Computed values

## tetragonal RuCo (110) surface (space group #123), 7.2 Å slab
r2SCAN+rVV10 results
remark: doubtful
total magnetic moment per atom: 1.30 μ_B/atom